First-principles data

Formula; System; Method; Remark; Result
loss of one H atom from adsorbed CH3C(CH3)OH to the Cu(111) surface, leaving CH3C(CH3)O* and H*; -; rev-vdW-DF2; not checked against measurements; reaction energy E_rxn, non-interacting separate adsorbates -0.54 eV
the reaction Ti(Cp)* + H* → Ti* + CpH* on Al-terminated γ-TiAl(110); -; r²SCAN+rVV10//rev-vdW-DF2; "this method puts whole depositions too far uphill; the energy of spin polarization is rev-vdW-DF2's; the slab's lower magnetic state isn't used"; reaction energy E_rxn, non-interacting separate adsorbates 2.97 eV
SiI2CH3(a) → CH3(a) + SiI2(a) at the Si-terminated Mo3Si(110) surface; -; RPBE//rev-vdW-DF2; not checked against measurements; reaction energy E_rxn, non-interacting separate adsorbates 0.44 eV
otherwise uncovered (10-10) surface of GaN; "reaction NH2* → NH* + H* (decomposition of an adsorbed fragment; the group's H moves to a surface N atom that is three or more bonds from its site, and its N atom bonds to a surface Ga atom that is two bonds from its site) at two bonded surface atoms (Ga-NH2 and N-H), 1.32 nm² surface cell"; rev-vdW-DF2//r²SCAN+rVV10; not checked against measurements; reaction energy ΔE 0.24 eV
reaction RhCp(CO)2* + H* → Rh(CO)2* + CpH* on Rh(111); -; r²SCAN+rVV10//rev-vdW-DF2; "this method puts whole depositions too far uphill; the slab's lower magnetic state isn't used"; reaction energy E_rxn, non-interacting separate adsorbates -0.32 eV
CH4(ad) → CH3(ad) + H(ad) on Al/Ni-terminated NiAl(110) precovered with 12.8 × 10¹⁴ Al atoms/cm²; surface cell area 0.94 nm²; r²SCAN+rVV10//rev-vdW-DF2; "not checked against measurements; the surface itself rearranges"; reaction energy E_rxn, non-interacting separate adsorbates 0.18 eV
amorphous Al2O3 surface with an OH density of 7.2 nm⁻²; reaction AlMe3 → AlMe2* + Me* (AlMe3 = trimethylaluminium), 1.11 nm² supercell; optB88-vdW//r²SCAN+rVV10; "not checked against measurements; one patch of a glass that a learned potential made; other bonds change too; the slab has a lower form"; reaction energy with the products still adsorbed and the surface annealed, referenced to the separated reactants -1.90 eV
a-Na2Si2O5; reaction Na-O + H2O → Na-OH + H-O of one molecule with one Na-O bond, arithmetic mean across 3 typical bonds; r²SCAN on r²SCAN+rVV10 geometries; "the same calculation in r2SCAN+rVV10 missed its lab check on reaction energies; a learned potential made the glass; the search is unsure in glasses with a metal; many such bonds gave no path; at some sites the attacked bond doesn't fully break"; E(product) − E(empty glass) − E(free molecule) 0.46 eV
the reaction NH* → H* + N* on Mo(110); -; RPBE//rev-vdW-DF2; not checked against measurements; reaction energy E_rxn, non-interacting separate adsorbates -0.20 eV
reaction Ru(EtCp)2* → Ru(EtCp)* + (EtCp)* on Ru(0001); -; RPBE//rev-vdW-DF2; this method puts whole depositions too far uphill; reaction energy E_rxn, non-interacting separate adsorbates -1.53 eV
amorphous Si3N4 with 4.3 NH2 and 4.3 NH per nm²; "reaction [C2H3O2]* + HfCp(OMe)3 → OMe* + [C2H3O2]Hf(C5H5)(OMe)2 (HfCp(OMe)3 = (cyclopentadienyl)trimethoxohafnium) at a full inhibitor layer of acetic acid (bound by AcOH + NH2* → C2H3O2* + NH3; 4.3 per nm²), 1.16 nm² cell"; rev-vdW-DF2//r²SCAN+rVV10; "not checked against measurements; its edge-sharing tetrahedra may be unusually reactive; one patch of a glass that a learned potential made; the by-product is still bonded; the slab has a lower form"; energy change on going from the separated reactants to an intermediate that retains the by-product 0.39 eV
clean TiN(100) surface; "reaction MoCl5 → MoCl4* + Cl* at a full inhibitor layer of benzotriazole (bound by benzotriazole → C6H4N3* + ½ H2; 5.0 per nm²), less one molecule per cell,, 1.78 nm² supercell"; rev-vdW-DF2//r²SCAN+rVV10; not checked against measurements; energy change of reaction from isolated reactants to adsorbed products -0.74 eV
otherwise clean silicon (001)-(2×1) surface; "reaction GaCl2* → GaCl* + Cl* (decomposition of an adsorbed fragment; the group's Cl moves to a surface Si atom that is three or more bonds from its site, and its Ga atom bonds to a surface Si atom that is two bonds from its site) at the two atoms of one dimer (Si-GaCl2 and Si-Cl), 2.36 nm² surface cell"; r²SCAN+rVV10; "not checked against measurements; a state with two lone dangling bonds may have a lower, spin-polarized form; the reference surface isn't in its lowest form"; reaction energy ΔE -0.83 eV
clean amorphous HfO2; reaction Hf(NEtMe)4 → Hf(NEtMe)3* + NEtMe* (Hf(NEtMe)4 = tetrakis(ethylmethylamido)hafnium), 1.19 nm² supercell; HSE06-D3(BJ)//r²SCAN+rVV10; "not checked against measurements; one patch of a glass that a learned potential made"; reaction energy with the products still adsorbed and the surface annealed, referenced to the separated reactants -4.76 eV
ordinary-density a-SiO2 constructed with a bond-switching algorithm; reaction Si-O + H2O → Si-OH + H-O of one molecule with one Si-O bond, attack on the Si of an SiO4 unit at one 1.63 Å bond chosen for a low saddle point, leaving O shared by 2 Si with a bridging angle of 130°; PBE0-D3(BJ) on r²SCAN+rVV10 geometries; "the same calculation in r2SCAN+rVV10 missed its lab check on reaction energies; the glass is a bond-switching model"; E(product) − E(empty glass) − E(free molecule) -0.38 eV
cyclo[CH(SiCl2)CHCHCHCH](a) → Cp(a) + SiCl2(a) step on a CoSi2(111) slab with Si termination; -; rev-vdW-DF2; not checked against measurements; reaction energy E_rxn, non-interacting separate adsorbates 0.05 eV
surface reaction CH3C* → CH2C* + H* on the Si-terminated PtSi(011) surface (axes b < a < c); -; r²SCAN+rVV10//rev-vdW-DF2; "not checked against measurements; the surface itself rearranges"; reaction energy E_rxn, non-interacting separate adsorbates -0.12 eV
the reaction CH3OH* → CH3O* + H* on Si-terminated TaSi2(10-12); -; optB88-vdW//rev-vdW-DF2; not checked against measurements; reaction energy E_rxn, non-interacting separate adsorbates -1.15 eV
hydroxylated monoclinic ZrO2 (-111) surface with a bridging OH density of 4.5 nm⁻²; "reaction [C6H5N]H* + HfCl4 → [C6H5N]HfCl3* + HCl at a full inhibitor layer of aniline (bound by aniline + OH* → C6H6N* + H2O; 2.3 per nm²), 1.33 nm² supercell"; rev-vdW-DF2//r²SCAN+rVV10; not checked against measurements; E(separated products) − E(separated reactants) -0.63 eV
a-Nb2O5; reaction Nb-O + H2O → Nb-OH + H-O of one molecule with one Nb-O bond, arithmetic mean across 3 typical bonds; r²SCAN on r²SCAN+rVV10 geometries; "the same calculation in r2SCAN+rVV10 missed its lab check on reaction energies; a learned potential made the glass; the search is unsure in glasses with a metal; at some sites the attacked bond doesn't fully break"; E(product) − E(empty glass) − E(free molecule) 0.00 eV
reaction Ir(hfac)(CO)* → Ir(hfac)* + CO* on Ir(111); hfac: hexafluoroacetylacetonate; RPBE//rev-vdW-DF2; this method puts whole depositions too far uphill; reaction energy E_rxn, non-interacting separate adsorbates -1.31 eV
fragmentation of surface-bound SiH into adsorbed H and Si atoms on the Ni-terminated (100) facet of δ-Ni2Si (Miller indices for b < a < c); -; RPBE//rev-vdW-DF2; "not checked against measurements; the surface itself rearranges"; reaction energy E_rxn, non-interacting separate adsorbates -0.05 eV
reaction Al(CH3)2ClI* + Cu* → Al(CH3)ClI* + Cu(CH3)* on Al-terminated θ-CuAl2(001); -; RPBE//rev-vdW-DF2; "this method puts whole depositions too far uphill; the surface itself rearranges"; reaction energy E_rxn, non-interacting separate adsorbates -0.25 eV
SiH2I2* → SiH2I* + I* on the Si-terminated NiSi2(111) surface; -; RPBE//rev-vdW-DF2; not checked against measurements; reaction energy E_rxn, non-interacting separate adsorbates -0.99 eV